Computed values

Formula, Case, Functional, Remark, Result
SiHI2 on Ni/Si-terminated NiSi(111) in the presence of preadsorbed chlorine (6.9 × 10¹⁴ atoms/cm²), 1.16 nm² of surface per periodic cell, rev-vdW-DF2, -, shortest bond from adsorbate Si to surface Si 2.38 Å; shortest bond from adsorbate Si to surface Ni 2.44 Å; shortest bond from adsorbate H to surface Ni 1.63 Å; I-Si bond length within the adsorbate 2.46 Å; Si-H bond length within the adsorbate 1.62 Å
SiHCl2 adsorbed on Si-terminated NiSi2(111) precovered with 15.6 Si per nm², 1.15 nm² cell, rev-vdW-DF2, the surface itself rearranges; the layer rearranges into a lower form than its reference, shortest bond from adsorbate Si to surface Si 2.34 Å; Cl-Si bond length within the adsorbate 2.07 Å; Si-H bond length within the adsorbate 1.49 Å
Si-terminated HfSi(210) (lattice constants b < c < a) with adsorbed SiH3SiH2SiH2, -, rev-vdW-DF2, an adsorbate has partly split, shortest bond from adsorbate Si to surface Si 2.41 Å; shortest bond from adsorbate Si to surface Hf 2.77 Å; shortest bond from adsorbate H to surface Hf 2.00 Å; longest Si-H bond length within the adsorbate 1.62 Å; longest Si-Si bond length within the adsorbate 2.81 Å
SiH3SiH2 adsorbate on Si-terminated Mo3Si(110) bearing 17.7 F atoms nm⁻², 1.35 nm² of surface per periodic cell, rev-vdW-DF2, "the surface itself rearranges; the layer rearranges into a higher form than its reference, and a lower one may exist; an adsorbed state may be short-lived", shortest bond from adsorbate Si to surface Si 2.46 Å; longest Si-H bond length within the adsorbate 1.50 Å; Si-Si bond length within the adsorbate 2.35 Å